Simulation summary

PBEsol ΔSCF on r2SCAN+rVV10 geometries gives an O atom (in HO2; bonded to H and O) of the adsorbed product of the step OH* + H2O2 → OOH* + H2O on hydroxylated β-Ga2O3(010), with 5.8 terminal OH and 5.8 bridging OH per nm² (coverage 0.73 per nm²) (remark: not checked against measurements; the product may have lower forms; less sure, as electrons probably drifted into a level that the hole pulls down) a core-level O 1s binding-energy shift (relative to O bonded to H and O in gaseous H2O2) of -2.24 eV.
r2SCAN on HSE06 geometries predicts that the Tc_Ge defect in rutile GeO2 (charge -1, spin 1, about D2h symmetry, nucleus: Ge with 6 O at 1.84 to 1.92 Å, 3.46 Å from the atom with the most spin, mean of 4 alike) has a quadrupole coupling eQVzz/h of ⁷³Ge of 23.1 MHz and a net spin on the atom (in its Voronoi cell) of 0.005 electrons.
PBEsol on rescaled r2SCAN geometries gives the Mg_Mo + N_i defect complex in cubic Mo (Im-3m) (108-site supercell, pair separation 2.25 Å, 4 common host neighbors, N coordinated by 5 Mo) (remark: not checked against measurements; the interaction reaches far, so further shells and periodic images may matter) a binding energy (positive if they attract) of 0.413 eV.
HSE06 hybrid DFT predicts that the Pd_Al defect in tetragonal Al2SbAs (P-4m2) (atomically ordered alloy) has a zero phonon line (hole capture at charge -1) of 0.73 eV, a relaxation energy (hole capture at charge -1) of 0.21 eV, a mean phonon energy (hole capture at charge -1) of 24 meV, a lower bound on the Huang Rhys factor (hole capture at charge -1) of 8.8, a classical barrier to nonradiative capture (hole capture at charge -1) of 0.33 eV and an emission peak if radiative (hole capture at charge -1) of 0.53 eV.
rev-vdW-DF2 predicts that the reaction AlH3(N(CH3)3)* → AlH2(N(CH3)3)* + H* on Rh(111) precovered with 1.3 hfac per nm² (1.57 nm² cell, hfac: hexafluoroacetylacetonate) has a Al-H distance in the transition state (breaking bond) of 2.20 Å, a magnitude of the transition state's imaginary frequency (rigid slab) of 352 cm-1, a net Bader charge on the adsorbate in the transition state of 1.40 e and a zero-point correction to the forward barrier of -0.05 eV.
ωB97M-V//r2SCAN+rVV10 predicts that the reaction Hf* + 4 Cl* + 2 H2O(g) → Hf vacancy + HfCl2(OH)2(g) + 2 HCl(g) at a top Hf atom (originally bonded to 4 O and 3 Cl) on chlorinated monoclinic HfO2(-111) surface at a Cl coverage of 9.2 nm⁻² (in-plane supercell area: 1.31 nm2) (remark: r2SCAN+rVV10 missed its lab check on which materials etch; includes the strain of a crowded layer; may include a rearrangement of the surface) has an overall reaction energy per atom removed of 2.24 eV.
r2SCAN + one-dimensional multiphonon theory with HSE06 coupling gives the S_O defect in HfZrO4 (Pc) (O site, CN = 2 Hf + 2 Zr, ⟨d⟩ = 2.19 Å, M = 1 μB (q = +5) and 0 μB (q = +4), metastable geometry for q = +4) (remark: it has rearranged away from the named sites; one charge is never the lowest (negative U); an unsure charge correction; one vibration describes it poorly; a lower structure may be missing; from an extrapolated curve; other routes probably dominate; such values missed their lab check badly, and real capture can be far faster) a direct multiphonon capture cross-section at 300 K (electron capture at charge +5) of 1.3e-23 cm².
DD-RSH-CAM predicts that the K_i defect in cubic MgZn7Se8 (F-43m) (atomically ordered alloy) (remark: a lower state may be missing; this method missed its lab check) has a highest stable charge of 1 e and a lowest stable charge of 0.00 e.
r2SCAN on HSE06 geometries predicts that a nearest-neighbor P_Si–F_O pair in tetragonal ZrSiO4 (I4_1/amd) (charge -1, spin 1/2, about C1 symmetry, nucleus: O with 1 Si at 1.62 Å and 2 Zr at 2.21 to 2.24 Å, 5.65 Å from the atom with the most spin) (remark: this charge is never the stable one; the sign means little, as η is near 1) has a quadrupole coupling eQVzz/h of ¹⁷O of -2.67 MHz.
DFT (PBEsol) gives the band of the antisymmetric N-C stretch of CH3 bonded to N (mixed with the rock of CH3 bonded to N; the 2nd highest in wavenumber of 3 such; one mode per cell) at the reacting site after the step Hf-O-H* + SiH(NMe2)3 → Hf-O-SiH(NMe2)2* + HNMe2 (earlier: HfCl4 binds at O-H and loses Cl as HCl, then H2O replaces the grafted group's Cl with OH, releasing HCl (three times)) on (101) surface of α-cristobalite SiO2 with 4.9 Q³ silanols/nm² (slab model with a cell area of 1.6 nm²) (remark: not checked against measurements; the product may have lower forms) an infrared intensity (per cell, field normal to the surface) of 13 km/mol.
r2SCAN meta-GGA predicts that Ti substituting for Al at the coincidence interface of RuAl(110) with O-terminated α-quartz SiO2(0001) (one solute atom per 1.26 nm², matched at 10:6 surface cells, rotated by 0°, SiO2 strained by 1.1% and -1%) (remark: not checked against measurements; an idealized interface, with no sites tried inside the SiO2; the partner has distorted; may not be fully relaxed; the host has moments that may be an artifact; the interface was relaxed in a higher electronic state; the conductor would break within itself first; the fracture surfaces are metastable; the bare oxygen-rich face may have a lower form) has a free-surface segregation energy from a substitutional site in bulk RuAl (negative if bound) (solute on the RuAl fracture surface) of 0.28 eV.
HSE06 hybrid DFT gives extra Cl atom at an interstitial site near the amorphous Al2O3/amorphous InGaZnO4 interface (in InGaZnO4 (amorphous), d = 0.9 Å from interface 1, bonded neighbours 1 Ga + 1 Zn and 1 Ga + 1 Zn in charge states +1 and -1, respectively) (remark: one site in one model; the defect moves or rebonds away from this site) a net spin moment (charge state -1) of 0.00 μB, a length of the Cl atom's shortest bond, to Ga (charge state -1) of 2.225 Å and an intrinsic atomic orbital (IAO) charge of the Cl atom (charge state -1) of -0.27 e.
HSE06 hybrid DFT gives a nearest-neighbor Ge_Al–Be_Al pair in w-AlN (lowest-energy configuration for each charge state) (remark: its two charges lie on unlike sites or axes; not checked against measurements) a transition level above the valence band top at a hydrostatic volume change of -1.5% (+1/0) of 0.399 eV, a transition level above the valence band top at a hydrostatic volume change of +1.5% (+1/0) of 0.504 eV, a transition level above the valence band top at -2% biaxial strain in the (001) plane (+1/0) of 0.582 eV, a transition level above the valence band top at +2% biaxial strain in the (001) plane (+1/0) of 0.293 eV, a transition level above the valence band top at -1% strain under uniaxial stress along [100] in the most favourable orientation (+1/0) of 0.481 eV and a transition level above the valence band top at +1% strain under uniaxial stress along [100] in the most favourable orientation (+1/0) of 0.423 eV.
rev-vdW-DF2 predicts that atomic chlorine adsorbed on ruthenium (0001) with chlorine preadsorbed at 5.9 atoms/nm² (periodic surface cell of 1.02 square nanometres) has a net Bader charge on the adsorbate of -0.43 e, a work function change on adsorption of 0.25 eV and a highest harmonic wavenumber of the adsorbate of 260 cm-1.
RPBE//rev-vdW-DF2 gives the reaction Hf(cyclo[CCHCHCHCH])(N(CH3)2)3* → Hf(N(CH3)2)3* + cyclo[CCHCHCHCH]* on Si-terminated HfSi(210) (axes b < c < a) (remark: an adsorbate's ring lies on the surface, and has nearly left its metal) an activation barrier from the adsorbed reactant of 1.03 eV.
r2SCAN+rVV10 predicts that initially bare 4H-SiC(11-20), after adsorbing 18.6 Cl per nm² (1.07 nm² cell) (remark: a rebuilt layer, which a real surface needn't reach) has a mean Bader charge before the modification (surface C bonded to 1 Cl of the added atoms) of -2.74 e, a mean Bader charge after the modification (surface C bonded to 1 Cl of the added atoms) of -1.77 e, a mean length of the intact back bonds to Si before the modification (surface C bonded to 1 Cl of the added atoms) of 1.807 Å and a mean length of the intact back bonds to Si after the modification (surface C bonded to 1 Cl of the added atoms) of 1.884 Å.
rev-vdW-DF2//r2SCAN+rVV10 predicts that the removal of one surface atom as GeH(g) on Si0.5Ge0.5(100) p(2×2) buckled-dimer surface with 1.6 H atoms nm⁻² adsorbed on the initially clean surface (in-plane supercell area: 1.23 nm2) (remark: not checked against measurements; an upper bound; one random arrangement of the alloy) has a removal energy (at the easiest site found, with any ligands taken from the surface) of 5.17 eV.
RPBE on rescaled r2SCAN geometries gives one S atom captured by the Si monovacancy in cubic Mo3Si (Pm-3n) (S neighboring 12 Mo, incl. Si vacancy formation, μ_S from S2(g), μ_Si from pure Si) (remark: not checked against measurements) a solution energy (without zero-point energy) of 2.16 eV and a solution energy (with zero-point energy from r2SCAN) of 2.17 eV.
r2SCAN ΔSCF on r2SCAN+rVV10 geometries predicts that a C atom (in C7H19N2Sn; bonded to 3 H and N; one of 4 alike) of the adsorbed product of the step O-H* + Sn(iPr)(NMe2)3 → O-Sn(iPr)(NMe2)2* + HNMe2 on hydroxylated wurtzite ZnO(0001), with 5.6 bridging OH per nm² (coverage 0.92 per nm²) (remark: its lab check passed, but had no case like this; the slab has an unscreened polarization field; the slab's own field lowers the top's lines by roughly 0.2 eV against the substrate's; the product may have lower forms) has a core-level C 1s binding energy (from the vacuum level of the adsorbate-free surface, calibrated to one measured line) of 288.91 eV.
LAK on r2SCAN geometries gives a Zn atom (neighbours O at 1.92, 1.93, 1.97 and 1.99 Å; nearest metal Ga at 3.14 Å; 2.4 Å from the defect) at interstitial H (charge +1; as a hydroxyl; nearest metals Zn at 2.4 Å, Ga at 2.4 Å, Zn at 2.6 Å, In at 2.7 Å and Ga at 3.3 Å) in amorphous oxide with a metal composition of In:Ga:Zn = 1:1:4 (remark: such values missed their lab check; a learned potential made the glass; includes a lasting rearrangement of the glass) a quadrupole coupling C_Q of ⁶⁷Zn of -10.0 MHz and a field-gradient asymmetry η of 0.25.
LC-ωPBE-D3(BJ)/SMD//B3LYP-D4 with no outer waters gives the aqueous conversion of [Sc(NH2O)(H2O)5]²⁺ (distorted pentagonal bipyramidal, singlet, ligand bound by 1 O on N and 1 amine N) to [Sc(NH2O)(H2O)6]²⁺ (dodecahedral, singlet, ligand bound by 1 O on N and 1 amine N) (balanced by liquid water; ligand, in any protonation state: hydroxylamine) (remark: not checked against measurements) a standard Gibbs energy change at 25 °C of 18.1 kJ/mol.
RPBE//rev-vdW-DF2 predicts that CH3CCHC(CH3)O adspecies on the Al termination of NiAl(100) (remark: the same calculation in rev-vdW-DF2 missed its lab check) has a formation energy (against CH4(g), H2O(g) and H2(g)) of 4.35 eV.
PBE0-D3(BJ)/SMD//B3LYP-D4 gives the aqueous oxidation of the Si-H bond of SiH(SiH3)(OH)-H (a cluster model of silicon) by peracetic acid (3 further explicit waters, etchant at 1 mol/L, an alternative to the lowest path found, one-step oxidation) (remark: this method missed its lab check) a Gibbs energy barrier at 25 °C (largest rise from the reactants or any minimum reached first) of 103.0 kJ/mol.
r2SCAN+rVV10 predicts that orthorhombic antipolar ZrO2 (space group No. 61, Pbca) containing strontium on 3.12% and tungsten on 3.12% of its cation sites (relaxed lattice parameters and positions (zero stress), one Zr30SrWO64 SQS, no configurational averaging) (remark: not checked against measurements) has a shortest edge of the pseudocubic cell of 5.044 Å, a middle edge of the pseudocubic cell of 5.096 Å and a longest edge of the pseudocubic cell of 5.265 Å.
optB86b-vdW predicts that a stack of 5 WSe2 monolayers in AbA/BcB/AbA/BcB/CbC order from the bottom (atomic planes listed from the bottom, A/B/C for anions and a/b/c for cations) (remark: not checked against measurements; sensitive to the choice of valence shells) has an interlayer binding energy (per interface) of 24.98 meV/Å².
HSE06 ΔSCF on r2SCAN+rVV10 geometries gives a Si atom (bonded to 2 N and 2 C) of intact adsorbed SiMe2(NMe2)2 on bare In0.5Ga0.5As(110) (coverage 0.69 per nm²) (remark: not checked against measurements; the alloy is an ordered stand-in) a core-level Si 2p3/2 binding-energy shift (relative to Si bonded to 2 N and 2 C in gaseous SiMe2(NMe2)2) of 0.27 eV.
ωB97M-V/SMD//B3LYP-D4 predicts that the oxidation of the Si–Ge bond in the SiGe cluster model SiF3-Ge(SiH3)3 by HO2⁻ in water (microsolvated by 3 additional H2O, c(etchant) = 1 mol/L, oxidation in multiple steps) (remark: this method missed its lab check; ωB97M-V's barriers for Ge and SiGe are far above those from measured etch rates) has a Gibbs energy barrier at 25 °C (largest rise from the reactants or any minimum reached first) of 39.7 kJ/mol and a log10 of the Eyring rate per bond in s⁻¹ (25 °C, 1 mol/L of etchant) of 5.8.
CCSD(T)//ωB97X-D3(BJ) predicts that the SnF3(PH3)⁺ + F + 2e⁻ channel in electron ionization of gaseous SnF4(PH3) (remark: not checked against measurements) has a thermochemical threshold energy at 0 K of 12.41 eV.
r2SCAN+rVV10 on rev-vdW-DF2 geometries predicts that an ordered monolayer of the thiol C11H24S (R-SH → RS* + ½ H2, R = undecyl) on bare Ni(111) (3.85 molecules per nm², 1 per cell) (remark: this kind of calculation missed its lab check; such changes were mostly too negative) has a change in work function on coating of -1.81 eV.
LAK ΔSCF on r2SCAN geometries predicts that a Zn atom (with a share of the trapped electrons; neighbours O at 1.96 and 1.98 Å; nearest metal Zn at 2.35 Å; 3.87 Å from the defect) at interstitial H (charge -1; as a hydroxyl; nearest metals Zn at 2.4 Å, Zn at 2.5 Å, Zn at 2.6 Å, Zn at 2.6 Å and Zn at 2.8 Å) in amorphous Ga-Zn mixed oxide with a molar Ga-to-Zn ratio of 1:5 (remark: not checked against measurements; a learned potential made the glass; it may ionize in a larger cell; metals trap two of the electrons, and in HSE06 such forms are almost never as stable as charge +1; includes a lasting rearrangement of the glass; without the cell's charged background, about 0.2 eV higher per unit of positive charge) has a core-level Zn 2p binding-energy shift (relative to its element's mean in the defect-free film) of 0.08 eV.
r2SCAN ΔSCF on HSE06 geometries gives an O atom (bonded to 1 Si at 1.62 Å and 1 Sb at 2.01 Å with an angle of 148°; bonded to the added Sb; 0.1 Å into the amorphous SiO2 from the Si/SiO2 interface at the channel's upper face) at a Si dangling bond (backed by two Si and one O) with Sb in place of the Si (charge 0; 0.3 Å into the Si from the Si/SiO2 interface at the channel's upper face) in a stack of Si(001)/SiO2/HfO2 stack (remark: atoms' shifts narrowly missed their lab check; one small model of the interface) a core-level O 1s binding-energy shift (relative to the mean line inside the amorphous SiO2 on the channel's upper face without the defect) of -1.90 eV.
HSE06 hybrid DFT predicts that C on O's site next to Ta on Zr's site in monoclinic ZrO2 (P21/c) (charge 0, spin 1/2, on the O site with 4 Zr at a mean 2.21 Å, about C1 symmetry, nucleus: O with 3 Zr at 2.15 to 2.28 Å and 1 Ta at 2.21 Å, 2.54 Å from the atom with the most spin) (remark: this charge is never the stable one) has an isotropic ¹⁷O hyperfine coupling a of -22.8 MHz, an axial ¹⁷O hyperfine coupling b (A∥ = a + 2b) of -9.35 MHz, a quadrupole coupling eQVzz/h of ¹⁷O of -1.55 MHz, a field-gradient asymmetry η of 0.47, a net spin on the atom (in its Voronoi cell) of 0.058 electrons and a net s spin on the atom (in its PAW sphere) of 0.003 electrons.